At the MACE-MPA-0 (machine-learned potential) level, CaGeO7SiZr in P1 (remark: doubtful: the cell and its end members may not have kept one structure) shows an energy relative to the composition-weighted average of CaZrSi2O7 and CaZrGe2O7 in their C2 forms of -0.117 meV per atom.